First-principles data

Within r²SCAN+rVV10, a single Ru adatom on one layer of pseudomorphic Zn on Cu(100) (remark: not checked against measurements; the adatom is metastable, as it's lower once it enters or rearranges the surface; the adatom is partly embedded, or the surface buckles under it; functionals disagree on its spin; the added element's arrangement is assumed) is found to have an adatom migration barrier for hopping in the most favourable direction of 0.631 eV and an energy barrier for the exchange mechanism with a surface atom of 0.635 eV.